{"formula": "TiMnIrRu", "sg": "P4/nmm", "xc": "PET-OMat-S (machine-learned potential)", "energy relative to the F-43m order [meV/atom]": 11.60}
{"formula": "NiV", "sg": "P4/mmm", "case": "+1% axial strain in the [001] direction", "xc": "WC", "volume [Å³ per atom]": 11.6}
{"formula": "AlN", "case": "+2.25% shear, axes [11-20] and [1-100]", "xc": "HLE17", "mean electron mass [electron masses]": 0.33}
{"formula": "CuAu3Sc4", "sg": "P4/mmm", "case": "under biaxial strain of +1.5% in the (001) plane, other dimensions fixed", "xc": "mBEEF", "density of states within about 0.2 eV of the Fermi level [states/eV per atom]": 0.632}
{"formula": "AlRu4Ti5", "sg": "P4/mmm", "xc": "HSE06", "computed band gap [eV]": 0.00}
{"formula": "ZnSnMg2O4", "sg": "P2/m", "case": "under 4 GPa pressure", "xc": "BLYP+D3", "mean electron mass [electron masses]": 0.70}
{"formula": "AlAuSr2", "sg": "R3m", "case": "using the Sr2RhAl cell parameters", "xc": "MS-PBEl", "density of states within about 0.2 eV of the Fermi level [states/eV per atom]": 0.966, "mean Fermi velocity [10⁵ m/s]": 3.754}
{"formula": "CuCo3Cr2", "sg": "P4/mmm", "xc": "SevenNet-0 (machine-learned potential)", "energy of formation [eV per atom]": 0.05}
{"formula": "AuK3Cs2O2Te", "sg": "P-4m2", "xc": "SevenNet-0 (machine-learned potential)", "volume [Å³ per atom]": 34.9}
{"formula": "Co6TaZrSc4", "sg": "I4/mmm", "xc": "HSE06", "density of states within about 0.4 eV of the Fermi level [states/eV per atom]": 0.336, "spin polarisation near the Fermi level [%]": 33.09, "largest spin moment on one atom [μB]": 1.609}
{"formula": "Ga2Rb2As2O", "sg": "C2/m", "xc": "LAK", "remark": "doubtful", "hole mass (harmonic mean over directions) [m_e]": 0.588}
{"formula": "NiRu3Zr2", "sg": "R-3m", "xc": "r²SCAN+rVV10", "volume [Å³ per atom]": 15.6}
{"formula": "Ga3AgPtPd3La2", "sg": "Cm", "case": "ε_biax = -1% in the (001) plane", "xc": "PBEsol", "volume [Å³ per atom]": 19.1}
{"formula": "UAu2", "sg": "P6/mmm", "xc": "HISS", "remark": "not the ground state; doubtful: it relaxed to a cell whose proportions differ from the given one's by over 8%; without LO-TO splitting", "top optical phonon [cm⁻¹]": 151}
{"formula": "S", "sg": "P21/c", "case": "under 4 GPa pressure", "xc": "AK13", "mean electron mass [electron masses]": 1.37}
{"formula": "CdSiAs2", "sg": "Cm", "xc": "r2SCAN", "remark": "doubtful: it includes the strain energy of another functional's geometry", "energy relative to the I-42d order [meV/atom]": 188.6}
{"formula": "USb2", "sg": "P4/nmm", "case": "+1.5% uniaxial strain along [100]", "xc": "MS1", "net moment [μB per atom]": 0.00}
{"formula": "Pb2Zr3O8", "sg": "C2/m", "case": "on the lattice of Ca2Zr3O8", "xc": "r2SCAN", "mean distance to the nearest neighbour [Å]": 2.104, "mean distance from the Pb site to its 6 nearest neighbours [Å]": 2.487}
{"formula": "Hg3Pb3S4Te2", "sg": "P3m1", "xc": "PBEsol", "volume [Å³ per atom]": 33.2}
{"formula": "GaNiSc2", "sg": "P4/mmm", "xc": "SG4", "volume [Å³ per atom]": 16.8}
{"formula": "Ag3RhTiHf", "sg": "P4mm", "xc": "PBEsol", "remark": "doubtful: two programs disagree under PBEsol", "refractive index at 589 nm": 3.342, "refractive index at 193 nm": 1.242}
{"formula": "Ni2TaHg", "sg": "P4/mmm", "xc": "mBEEF", "density of states within about 0.2 eV of the Fermi level [states/eV per atom]": 0.403, "mean Fermi velocity [10⁵ m/s]": 4.445}
{"formula": "RhFe4Nb", "sg": "F-43m", "case": "parallel spins", "xc": "WC", "density of states within about 0.2 eV of the Fermi level [states/eV per atom]": 1.093, "spin polarisation near the Fermi level [%]": -12.78, "largest spin moment on one atom [μB]": 1.865}
{"formula": "Ag2Mn3Ir", "sg": "Pm", "case": "under biaxial strain of -3% in the (001) plane, other dimensions fixed", "xc": "HSE06", "net moment [μB per atom]": 0.70}